{"compound": "B2 Fe3 Ga3 O12", "space_group": "P21/m, no. 11", "method": "DFT-r2SCAN", "formation energy from the elements [eV atom⁻¹]": -2.03}